Calculated properties

compound; case; method; remark; ΔE_rem (minimum over sites found, any ligands supplied by the surface) [eV]
H-terminated Ge(110) (one H per top Ge atom) with 4.4 H per nm² additionally adsorbed; removal of one surface atom as GeH2(g), 1.36 nm² cell; HSE06//r2SCAN+rVV10; "not checked against measurements; a rebuilt layer, which a real surface needn't reach; an upper bound"; 1.96
Si(110), with one H on each top Si atom, after replacing 4.8 H per nm² by I; removal of one surface atom as SiI4(g), 1.25 nm² cell; HSE06//r2SCAN+rVV10; "not checked against measurements; an upper bound"; 5.18
initially bare InP(110), after adsorbing 1.4 I per nm²; removal of one surface atom as InI(g), 1.47 nm² cell; RPBE//r2SCAN+rVV10; "not checked against measurements; an upper bound"; 1.40
F/4H-SiC(112̄0) at 7.5 F per nm², starting from the bare surface; removal of one surface atom as CF4(g), 1.07 nm² cell; RPBE//r2SCAN+rVV10; "not checked against measurements; an upper bound"; 7.37